[r²SCAN] amorphous InGaZnO₄, Zn atom (bonded to 4 O; 2.65 Å from the defect) at an O vacancy holding two H (charge +2; as one H on metal and a hydroxyl; the missing O was bonded to 1 Ga and 3 Zn; nearest metals Zn at 1.8 Å, Zn at 1.9 Å, Zn at 2.7 Å, Ga at 3.1 Å and In at 3.4 Å) (remark: such values missed their lab check; a learned potential made the glass): electric quadrupole interaction constant C_Q(⁶⁷Zn) = -22.5 MHz, EFG tensor asymmetry = 0.78
[r2SCAN with semicore states] amorphous indium gallium zinc oxide with an atomic ratio of In:Ga:Zn = 2:1:2, Zn atom (bonded to 4 O at 1.92 to 2.04 Å), sample 2, generated by quenching, no defect introduced (remark: such values missed their lab check; a learned potential made the glass; the sign means little, as η is near 1): electric quadrupole interaction constant C_Q(⁶⁷Zn) = -18.4 MHz
[r²SCAN] amorphous indium gallium zinc oxide with an atomic ratio of In:Ga:Zn = 1:1:2, Zn atom (bonded to 4 O; 3.96 Å from the defect) at an O vacancy holding two H (charge +2; as one H on metal and a hydroxyl; the missing O was bonded to 3 In and 1 Zn; nearest metals Zn at 1.9 Å, In at 2.0 Å, In at 2.3 Å, In at 2.9 Å and Zn at 3.7 Å) (remark: such values missed their lab check; a learned potential made the glass): electric quadrupole interaction constant C_Q(⁶⁷Zn) = 25.5 MHz, EFG tensor asymmetry = 0.65
[r²SCAN] amorphous indium gallium zinc oxide with an atomic ratio of In:Ga:Zn = 2:1:3, Zn atom (bonded to 4 O at 1.90 to 2.08 Å) (the higher in coupling of 2 such), sample 1, generated by quenching, no defect introduced (remark: such values missed their lab check; a learned potential made the glass): electric quadrupole interaction constant C_Q(⁶⁷Zn) = 21.3 MHz, EFG tensor asymmetry = 0.41
[HSE06 on r2SCAN geometries] amorphous indium gallium zinc oxide with an atomic ratio of In:Ga:Zn = 1:3:6, Zn atom (bonded to 4 O; 3.31 Å from the defect) at an O vacancy (charge 0; the missing O was bonded to 2 Ga and 2 Zn; nearest metals Ga at 1.4 Å, Ga at 1.6 Å, Zn at 2.1 Å, Zn at 2.5 Å and Zn at 3.3 Å) (remark: such values missed their lab check; a learned potential made the glass): electric quadrupole interaction constant C_Q(⁶⁷Zn) = -17.9 MHz
[r²SCAN] amorphous indium gallium zinc oxide with an atomic ratio of In:Ga:Zn = 4:2:3, Zn atom (bonded to 4 O; to 5 O without the defect; 2.27 Å from the defect) at an O vacancy (charge 0; the missing O was bonded to 3 In and 1 Zn; nearest metals In at 1.9 Å, In at 2.2 Å, Zn at 2.3 Å, In at 2.3 Å and Zn at 3.2 Å) (remark: such values missed their lab check; a learned potential made the glass; it may ionize in a larger cell): electric quadrupole interaction constant C_Q(⁶⁷Zn) = -24.2 MHz, EFG tensor asymmetry = 0.41
[r²SCAN] amorphous In-Zn mixed oxide with a molar In-to-Zn ratio of 1:1, Zn atom (bonded to 4 O at 1.93 to 2.07 Å), sample 1, generated by quenching, no defect introduced (remark: such values missed their lab check; a learned potential made the glass): electric quadrupole interaction constant C_Q(⁶⁷Zn) = 38.3 MHz, EFG tensor asymmetry = 0.23
[LAK on r2SCAN geometries] amorphous indium gallium zinc oxide with an atomic ratio of In:Ga:Zn = 1:2:1, Zn atom (bonded to 4 O; 3.39 Å from the defect) at an O vacancy (charge 0; the missing O was bonded to 3 Ga; nearest metals Ga at 1.5 Å, Ga at 1.7 Å, Ga at 2.6 Å, Ga at 3.4 Å and Zn at 3.4 Å) (remark: such values missed their lab check; a learned potential made the glass; the sign means little, as η is near 1): electric quadrupole interaction constant C_Q(⁶⁷Zn) = 24.5 MHz
[LAK on r2SCAN geometries] amorphous In-Zn mixed oxide with a molar In-to-Zn ratio of 1:5, Zn atom (neighbours O at 1.97, 2.11, 2.21 and 2.41 Å; H at 1.62 Å; nearest metal Zn at 2.70 Å; 1.62 Å from the defect) at interstitial H (charge -1; as H on metal; nearest metals Zn at 1.6 Å, In at 2.1 Å, Zn at 2.6 Å, Zn at 3.2 Å and Zn at 3.2 Å) (remark: such values missed their lab check; a learned potential made the glass; usually not the lowest form at this charge): electric quadrupole interaction constant C_Q(⁶⁷Zn) = -30.6 MHz, EFG tensor asymmetry = 0.10
[r²SCAN] amorphous In-Ga-Zn oxide (In:Ga:Zn = 3:1:1), Zn atom (bonded to 4 O; 2.68 Å from the defect) at interstitial H (charge -1; as a hydroxyl; nearest metals In at 2.5 Å, Zn at 2.7 Å, In at 2.7 Å, In at 2.8 Å and In at 3.1 Å) (remark: such values missed their lab check; a learned potential made the glass; it may ionize in a larger cell; metals trap two of the electrons, and in HSE06 such forms are almost never as stable as charge +1; includes a lasting rearrangement of the glass): electric quadrupole interaction constant C_Q(⁶⁷Zn) = 20.6 MHz, EFG tensor asymmetry = 0.10
[HSE06 on r2SCAN geometries] amorphous indium gallium zinc oxide with an atomic ratio of In:Ga:Zn = 5:1:3, Zn atom (bonded to 4 O; 2.99 Å from the defect) at an O vacancy (charge +2; the missing O was bonded to 1 Ga and 2 Zn; nearest metals Zn at 2.4 Å, Ga at 2.5 Å, Zn at 2.7 Å, Zn at 3.0 Å and Zn at 3.4 Å) (remark: such values missed their lab check; a learned potential made the glass; includes a lasting rearrangement of the glass): electric quadrupole interaction constant C_Q(⁶⁷Zn) = 24.0 MHz
[r2SCAN with semicore states] amorphous In-Zn mixed oxide with a molar In-to-Zn ratio of 1:3, Zn atom (bonded to 4 O at 1.91 to 2.05 Å), sample 1, generated by quenching, no defect introduced (remark: such values missed their lab check; a learned potential made the glass): electric quadrupole interaction constant C_Q(⁶⁷Zn) = 21.8 MHz
[HSE06 on r2SCAN geometries] amorphous indium gallium zinc oxide with an atomic ratio of In:Ga:Zn = 1:3:2, Zn atom (bonded to 5 O; to 4 O without the defect; 3.62 Å from the defect) at an O vacancy holding one H (charge -1; as H on metal; the missing O was bonded to 3 Ga and 1 Zn; nearest metals Ga at 2.0 Å, Ga at 2.2 Å, Ga at 2.4 Å, Zn at 2.4 Å and Ga at 3.0 Å) (remark: such values missed their lab check; a learned potential made the glass; it may ionize in a larger cell; metals trap two of the electrons, and in HSE06 such forms are almost never as stable as charge +1; includes a lasting rearrangement of the glass): electric quadrupole interaction constant C_Q(⁶⁷Zn) = -23.1 MHz
[r²SCAN] amorphous In-Ga-Zn oxide (In:Ga:Zn = 5:1:6), Zn atom (bonded to 4 O; 3.44 Å from the defect) at interstitial H (charge -1; as H on metal; nearest metals In at 1.8 Å, Zn at 2.2 Å, Zn at 2.5 Å, Zn at 3.2 Å and In at 3.3 Å) (remark: such values missed their lab check; a learned potential made the glass; usually not the lowest form at this charge): electric quadrupole interaction constant C_Q(⁶⁷Zn) = 39.8 MHz, EFG tensor asymmetry = 0.46
[r²SCAN] amorphous indium gallium zinc oxide with an atomic ratio of In:Ga:Zn = 2:1:1, Zn atom (bonded to 4 O; 3.99 Å from the defect) at an O vacancy holding two H (charge +2; as one H on metal and a hydroxyl; the missing O was bonded to 4 In; nearest metals In at 2.0 Å, In at 2.3 Å, In at 2.4 Å, In at 2.7 Å and In at 3.6 Å) (remark: such values missed their lab check; a learned potential made the glass): electric quadrupole interaction constant C_Q(⁶⁷Zn) = 18.0 MHz, EFG tensor asymmetry = 0.66
[HSE06 on r2SCAN geometries] amorphous indium gallium zinc oxide with an atomic ratio of In:Ga:Zn = 1:1:4, Zn atom (bonded to 4 O; 3.56 Å from the defect) at an O vacancy holding two H (charge 0; as two H on metals; the missing O was bonded to 4 Zn; nearest metals Zn at 1.9 Å, Zn at 2.0 Å, Zn at 2.1 Å, Zn at 2.1 Å and Zn at 3.7 Å) (remark: such values missed their lab check; a learned potential made the glass; includes a lasting rearrangement of the glass): electric quadrupole interaction constant C_Q(⁶⁷Zn) = 28.6 MHz
[HSE06 on r2SCAN geometries] amorphous Ga-Zn mixed oxide with a molar Ga-to-Zn ratio of 1:5, Zn atom (bonded to 4 O at 1.90 to 2.01 Å) (the lower in coupling of 2 such), sample 2, generated by quenching, no defect introduced (remark: such values missed their lab check; a learned potential made the glass): electric quadrupole interaction constant C_Q(⁶⁷Zn) = -17.9 MHz
[r²SCAN] amorphous In-Zn mixed oxide with a molar In-to-Zn ratio of 1:2, Zn atom (bonded to 4 O at 1.96 to 1.99 Å) (the lower in coupling of 2 such), sample 1, generated by quenching, no defect introduced (remark: such values missed their lab check; a learned potential made the glass; the sign means little, as η is near 1): electric quadrupole interaction constant C_Q(⁶⁷Zn) = 13.1 MHz, EFG tensor asymmetry = 0.98
[HSE06 on r2SCAN geometries] amorphous indium gallium zinc oxide with an atomic ratio of In:Ga:Zn = 2:2:1, Zn atom (bonded to 4 O; 3.56 Å from the defect) at interstitial H (charge +1; as a hydroxyl; nearest metals Ga at 2.4 Å, In at 2.6 Å, In at 2.7 Å, In at 3.0 Å and Ga at 3.3 Å) (remark: such values missed their lab check; a learned potential made the glass; includes a lasting rearrangement of the glass; the sign means little, as η is near 1): electric quadrupole interaction constant C_Q(⁶⁷Zn) = -19.5 MHz
[r²SCAN] amorphous indium gallium zinc oxide with an atomic ratio of In:Ga:Zn = 3:1:2, Zn atom (bonded to 4 O at 1.95 to 2.08 Å), sample 1, generated by quenching, no defect introduced (remark: such values missed their lab check; a learned potential made the glass): electric quadrupole interaction constant C_Q(⁶⁷Zn) = -17.7 MHz, EFG tensor asymmetry = 0.56
[r²SCAN] amorphous Ga-Zn mixed oxide with a molar Ga-to-Zn ratio of 1:1, Zn atom (bonded to 4 O; 3.77 Å from the defect) at an O vacancy (charge +2; the missing O was bonded to 1 Ga and 3 Zn; nearest metals Ga at 2.5 Å, Zn at 2.6 Å, Zn at 2.7 Å, Zn at 2.8 Å and Ga at 3.6 Å) (remark: such values missed their lab check; a learned potential made the glass; includes a lasting rearrangement of the glass): electric quadrupole interaction constant C_Q(⁶⁷Zn) = -31.8 MHz, EFG tensor asymmetry = 0.44